Simulation summary

[DFT (r2SCAN)] ScPaTiO6 [P-31c]: computed minimum vertical gap between the valence and conduction bands = 3.15 eV, computed energy gap including spin-orbit interaction = 2.99 eV
[DFT (r2SCAN)] LaPdAuGa₂ [P4/nmm]: CIE L* = 81, CIELAB a* (+ red, − green) = -1, b* coordinate in CIELAB colour space = 13, chroma (C*ab) = 13
[DFT (r2SCAN)] VW₄Ir₅ [P4/mmm]: electronic density of states at the Fermi level N(EF) = 0.48 per eV per atom
[DFT (r2SCAN)] CaLa₃Ir [P2₁]: free-carrier plasma frequency = 1.53 eV, RMS Fermi velocity = 1.88 ×10⁵ m/s, λ × ρ0 = 42.7 ×10⁻¹⁶ Ω m², lowest Drude plasma frequency = 1.29 eV, maximum Drude plasma frequency = 1.73 eV, resistivity–mean free path product along the best axis = 35.5 ×10⁻¹⁶ Ω m²